MgScPt [Cmcm]; HSE06; calculated band gap: 0.00 eV
α-AgGaO2 [R-3m], -3% uniaxial strain along [0001]; r2SCAN; lowest zone-center optical phonon frequency (negative if imaginary): 83.01 cm-1